Formula	Space group	System	Theory	Remark	Surface energy [J/m²]
full-Heusler Ni₂ZrGa	-	(110) surface plane, treated as non-magnetic	DFT-r2SCAN	-	1.7
Ba₁₆PrAg₈Sc₇O₃₂	I4/mmm	(211) surface plane	DFT-r2SCAN	-	0.9
Cu₂HgSnSe₃S	Cm	(001) surface plane	DFT-r2SCAN	-	0.3
P-Ti₃AlC	-	(310) surface plane	DFT-r2SCAN	-	2.5
RaTaS₃	P6₃/mmc	(10-10) surface plane	r2SCAN+rVV10	-	0.5
Zr2AlC MAX phase	P63/mmc	(10-10) surface	DFT-r2SCAN	-	1.7
Y(TeO₃)F	P2₁/m	(100) surface plane	DFT-r2SCAN	-	0.5
Ag2In2TeS3	C2	(110) surface	DFT-r2SCAN	-	0.4
TaNb5C4	C2/m	(100) surface	r2SCAN+rVV10	-	2.5
MgPdF₆	R-3	(01-15) surface plane	r2SCAN+rVV10	-	0.8
Ta₂Mo	I4/mmm	(102) surface plane	r2SCAN+rVV10	-	3.3
Pb5Bi4	C2/m	(100) surface	r2SCAN+rVV10	perhaps lowered by a distortion	0.4
Zr₃As	P4₂/n	(211) surface plane	DFT-r2SCAN	-	1.8
CeB12	Fm-3m	(111) surface	DFT-r2SCAN	-	3.0
LiSrP	P63/mmc	(10-10) surface	DFT-r2SCAN	-	0.8
Zr₃Zn₃C	Fd-3m	(211) surface plane	DFT-r2SCAN	-	1.9
Y₂ScRu	Pnma	(111) surface plane	DFT-r2SCAN	-	1.2
C₃S₂	Cmce	(021) surface plane	r2SCAN+rVV10	-	0.1
Ba₈CdZn₁₅O₂₄	Fmm2	(100) surface plane	DFT-r2SCAN	-	0.8
brownmillerite Ca₂MnGaO₅	Ima2	(010) surface plane	DFT-r2SCAN	-	1.2
Ta₂V₃Si	P6₃/mmc	(11-22) surface plane	DFT-r2SCAN	-	2.7
Pr₂InGe₂	P4/mbm	(210) surface plane	DFT-r2SCAN	-	0.8
Zr₄IrCu	I422	(211) surface plane	DFT-r2SCAN	-	1.8
Pb₅Bi₃	I4/mcm	(213) surface plane	r2SCAN+rVV10	-	0.5
CdZn2O3	Cc	(010) surface	DFT-r2SCAN	-	1.1
Ti₃Co₂	P4/mmm	(110) surface plane	DFT-r2SCAN	-	2.1
LiZrSb	P4/nmm	(001) surface plane	DFT-r2SCAN	-	0.8
Cu₆AuGe	P-6m2	(30-31) surface plane	DFT-r2SCAN	-	1.3
BaBS₃	P2₁/c	(11-2) surface plane	r2SCAN+rVV10	-	0.5
AgInMo₂O₈	C2/c	(11-2) surface plane	DFT-r2SCAN	-	0.5
Sc2PTe	R-3m	(10-14) surface	DFT-r2SCAN	-	0.6
Zr₃AlC	Cmcm	(011) surface plane	DFT-r2SCAN	-	1.9